Relaxed structures from a DFT study of OH adsorbed on GaN(0001), with H on three in four of the top Ga atoms

They can include metastable forms and reference structures, such as a clean host or a free molecule. Learned potentials proposed many of the starting structures, and made any amorphous part.

A slab (Ga48H19N48O, net moment 1 μB), relaxed in r2SCAN+rVV10 with the first 57 atoms held:
116
Lattice="11.0056 0 0 -5.5028 9.5311 0 0 0 28" pbc="T T F"
H 1.828 0.011 5
H -0.904 1.589 5
H 1.828 3.166 5
H 7.331 3.188 5
H 4.598 4.766 5
H 7.331 6.343 5
H 1.828 6.365 5
H -0.904 7.943 5
H 1.828 9.52 5
N 7.339 0.003 6.02
N 4.586 1.589 5.953
N 10.085 1.589 6.02
N 1.836 3.18 6.02
N 7.339 3.174 6.02
N -0.917 4.766 5.953
N 4.582 4.766 6.02
N -3.667 6.357 6.02
N 1.836 6.351 6.02
N -0.921 7.943 6.02
N 4.586 7.943 5.953
N -3.667 9.528 6.02
Ga 3.708 0.068 6.603
Ga 0.917 1.589 6.64
Ga 6.341 1.589 6.603
Ga 3.708 3.109 6.603
Ga -1.795 3.245 6.603
Ga 0.839 4.766 6.603
Ga 6.42 4.766 6.64
Ga -1.795 6.286 6.603
Ga 3.708 6.422 6.603
Ga 0.917 7.943 6.64
Ga 6.341 7.943 6.603
Ga 3.708 9.463 6.603
N 3.668 0 8.559
N 9.171 0 8.559
N 0.917 1.589 8.559
N 6.42 1.589 8.559
N -1.834 3.177 8.559
N 3.668 3.177 8.559
N 0.917 4.766 8.559
N 6.42 4.766 8.559
N -1.834 6.354 8.559
N 3.668 6.354 8.559
N -4.586 7.943 8.559
N 0.917 7.943 8.559
Ga 1.834 0 9.197
Ga 7.337 0 9.197
Ga -0.917 1.589 9.197
Ga 4.586 1.589 9.197
Ga 1.834 3.177 9.197
Ga 7.337 3.177 9.197
Ga -0.917 4.766 9.197
Ga 4.586 4.766 9.197
Ga -3.668 6.354 9.197
Ga 1.834 6.354 9.197
Ga -0.917 7.943 9.197
Ga 4.586 7.943 9.197
N -0.912 1.583 11.143
N 1.836 3.177 11.13
N 7.331 3.184 11.136
N 4.593 4.774 11.135
N 1.838 6.366 11.136
N 7.328 6.351 11.134
N -0.91 7.944 11.137
N 4.588 7.934 11.135
N -3.674 9.528 11.133
N 1.83 9.521 11.132
N 4.585 1.588 11.168
N -0.916 4.77 11.167
Ga 0.936 1.587 11.787
Ga 6.45 1.583 11.773
Ga 3.662 3.212 11.774
Ga 9.153 3.163 11.752
Ga 0.953 4.776 11.773
Ga 6.415 4.773 11.829
Ga -1.858 6.385 11.776
Ga 3.672 6.356 11.818
Ga 0.919 7.94 11.83
Ga 6.412 7.937 11.812
Ga -1.853 9.504 11.777
Ga 3.663 9.504 11.774
N 0.931 1.592 13.718
N 6.438 1.592 13.738
N 3.651 3.197 13.735
N 9.158 3.169 13.747
N 0.945 4.765 13.732
N 6.422 4.764 13.744
N 3.663 6.339 13.74
N -1.841 6.378 13.736
N -4.568 7.937 13.733
N -1.851 9.511 13.747
N 3.652 9.527 13.706
N 0.92 7.949 13.75
Ga 4.579 1.591 14.007
Ga -0.905 4.784 14.009
Ga 10.1 1.562 14.194
Ga 1.829 3.17 14.477
Ga 7.304 3.204 14.493
Ga 4.597 4.786 14.491
Ga 1.854 6.377 14.493
Ga 7.318 6.35 14.49
Ga -0.889 7.941 14.496
Ga 4.593 7.922 14.457
Ga -3.692 9.515 14.455
Ga 1.838 9.515 14.462
H 1.736 0.085 16.023
H 7.435 0.084 16.024
H 1.79 3.14 16.03
H 7.38 3.132 16.042
H 4.583 4.708 16.039
H -3.627 6.345 16.039
H 1.794 6.327 16.041
H -0.933 7.958 16.046
O 10.164 1.43 16.228
H 9.434 0.869 16.543
H -0.01 0.984 16.481
